First-principles data

a-Hf0.53Si0.47O1.405N0.396 by r2SCAN with HSE06's shift (remark: a learned potential made the glass) → calculated Tauc bandgap Eg 4.28 eV, RI at 633 nm 1.955
a-Ge17Sb26Se57 (at.%) by r2SCAN with HSE06's shift (remark: a learned potential made the glass; this method failed a lab check: Tauc gap, between like materials) → calculated Tauc bandgap Eg 1.18 eV
amorphous Ti50Si37Y13 oxide by r2SCAN with HSE06's shift (remark: a learned potential made the glass) → calculated Tauc bandgap Eg 4.27 eV, RI at 633 nm 1.989
a-HfO2-Al2O3-TiO2 (17.3 mol% TiO2 and 15.6 mol% Al2O3, balance HfO2) by r2SCAN with HSE06's shift (remark: a learned potential made the glass) → calculated Tauc bandgap Eg 4.39 eV, RI at 633 nm 2.068
amorphous Al47Zr26Hf22Y5 oxynitride with 46% N by r2SCAN with HSE06's shift (remark: a learned potential made the glass) → calculated Tauc bandgap Eg 3.63 eV, RI at 633 nm 2.234
a-(Bi2O3)0.136(TeO2)0.864 by r2SCAN with HSE06's shift (remark: a learned potential made the glass) → calculated Tauc bandgap Eg 3.46 eV, RI at 633 nm 2.265
a-(Ta2O5)0.491(Nb2O5)0.361(HfO2)0.148 by r2SCAN with HSE06's shift (remark: a learned potential made the glass) → calculated Tauc bandgap Eg 4.42 eV, RI at 633 nm 2.056
amorphous Ta89Hf11 oxide by r2SCAN with HSE06's shift (remark: a learned potential made the glass) → calculated Tauc bandgap Eg 4.71 eV, RI at 633 nm 2.098
a-(In2O3)0.374(SnO2)0.374(SiO2)0.187(Al2O3)0.065 by r2SCAN with HSE06's shift (remark: a learned potential made the glass) → calculated Tauc bandgap Eg 2.69 eV, RI at 633 nm 1.969
amorphous B59Si41 oxynitride with 11% N by r2SCAN with HSE06's shift (remark: a learned potential made the glass) → calculated Tauc bandgap Eg 5.94 eV, RI at 633 nm 1.512
a-Si0.7Ca0.24Ba0.06O0.406N0.863 by r2SCAN with HSE06's shift (remark: a learned potential made the glass) → calculated Tauc bandgap Eg 4.57 eV, RI at 633 nm 1.915
amorphous Zr61Sr39 oxide by r2SCAN with HSE06's shift (remark: a learned potential made the glass) → calculated Tauc bandgap Eg 5.29 eV, RI at 633 nm 1.990